First-principles data

| compound | space group | lab value | theory | formation energy per atom [eV per atom] |
|---|---|---|---|---|
| CoTeSe | P3m1, trigonal | - | r²SCAN+rVV10 | -0.22 |
| Sr3IrIn | Pmmn | - | r2SCAN | -0.28 |
| TaCoRhPd | Pmmm, orthorhombic | - | r2SCAN | -0.36 |
| YPd$_6$Cu$_6$ | Immm, orthorhombic | - | r2SCAN | -0.35 |
| KDy(SeO$_4$)$_2$ | P$\bar{3}$, trigonal | - | r2SCAN | -1.69 |
| sanguite (KCuCl3) | P21/c | formation enthalpy -667 kJ/mol (single crystal, 298.15 K) | r2SCAN | -1.37 |
| FeF2·2H2O | C2/m | - | r²SCAN+U+rVV10 | -1.57 |
| Rb$_3$Tl$_2$PuO$_6$ | C2/m, monoclinic | - | r2SCAN | -1.78 |
| BaSm2FeS5 | I4/mcm | - | r2SCAN | -2.01 |
| CaThCl6 | R-3 | - | r²SCAN+rVV10 | -2.62 |
| elpasolite Rb$_2$KScF$_6$ | Fm$\bar{3}$m, cubic | - | r2SCAN | -3.56 |
| BiTiTaO$_6$ | P$\bar{3}$1c, trigonal | - | r2SCAN | -2.71 |
| KCu$_2$AsS$_3$ | P$\bar{1}$, triclinic | - | r2SCAN | -0.57 |
| Ag$_4$SeF$_3$ | I4/mmm, tetragonal | - | r2SCAN | -0.90 |
| Ni$_9$IrZn$_2$ | P4/mmm, tetragonal | - | r2SCAN | -0.08 |
| CaMnFeF$_6$ | P4$_2$nm, tetragonal | - | r²SCAN+U | -3.21 |
| WNi$_4$Pt$_3$ | C2/m, monoclinic | - | r2SCAN | -0.14 |
| La$_2$Ni$_4$AuAs$_3$ | P$\bar{4}$m2, tetragonal | - | r2SCAN | -0.80 |
| OsSi2 | C2/m | OsSi2 (Cmce): formation enthalpy -24.6 kcal/mol (298 K) | r2SCAN | -0.41 |
| C8H20I4N2Pb | P21/c | - | r²SCAN+rVV10 | -0.30 |
| CuSO$_3$ | C2/m, monoclinic | - | r²SCAN+rVV10 | -1.02 |
| RbMnHfS$_3$ | Cmcm, orthorhombic | - | r2SCAN | -1.52 |
| Mg$_{14}$CoVO$_{16}$ | Pmmm, orthorhombic | - | r²SCAN+U | -2.87 |
| K$_2$TlPu$_3$O$_{12}$ | R$\bar{3}$m, rhombohedral | - | r²SCAN+U | -2.17 |
| Ta$_2$CrFe | Cmcm, orthorhombic | - | r2SCAN | 0.09 |
| Ce$_2$UPu$_3$N$_6$ | C2/m, monoclinic | - | r2SCAN | -1.64 |
| La6HfO12 | R-3 | - | r2SCAN | -3.46 |
| Ge$_3$S$_2$Cl$_2$ | C2/m, monoclinic | - | r²SCAN+rVV10 | -0.51 |
| La$_3$PdAu$_2$Hg$_2$In | Amm2, orthorhombic | - | r2SCAN | -0.81 |
| Rb$_2$LaGaO$_4$ | I$\bar{4}$, tetragonal | - | r2SCAN | -2.34 |
| Mg3ZrZn4 | P4/mmm | - | r2SCAN | -0.17 |
| Na2NpF8 | I4/mmm | - | r2SCAN | -3.15 |